Calculated properties

EAM (force field) run on CuAg₂Co₃ in #156 finished: V/N = 13.5 Å³/atom
DFT (PBE) run on CrZr₅Sb₂ in #140 finished: V/N = 21.5 Å³/atom
MACE-MPA-0 (machine-learned potential) run on CoCs₂Se₂ in #72 (remark: not the ground state) finished: V/N = 36.5 Å³/atom
PET-OMat-S+D3(BJ) (machine-learned potential) run on AlBSb₂ in #156 finished: V/N = 23.2 Å³/atom
DFT (PBE) run on Ce2ZrO6 in P-3m1, +0.8% biaxial strain in the (0001) plane finished: V/N = 12.9 Å³/atom
DFT (PBEsol) run on Ga₂FeTe₄ in #111 (remark: not the ground state) finished: V/N = 29.1 Å³/atom
MACE-MPA-0 (machine-learned potential) run on Sc2In in P63/mmc, +1% biaxial strain in the (11-20) plane finished: V/N = 23.6 Å³/atom
GFN1-xTB (tight binding) run on Co3Ni2Si10 in R-3m, -4.5% biaxial strain in the (11-20) plane finished: V/N = 13.5 Å³/atom
RPBE run on Ca2HfMnBi4 in P-4m2 finished: V/N = 29.7 Å³/atom
PET-OMAD-S (machine-learned potential) run on Cu3PAs in P-6m2 finished: V/N = 16.7 Å³/atom
CHGNet 0.3.0 (machine-learned potential) run on Al4PAs3 in Pmm2, +3% biaxial strain in the (001) plane finished: V/N = 23.0 Å³/atom
DFT (PBEsol) run on AlInO₃ in #221 finished: V/N = 9.9 Å³/atom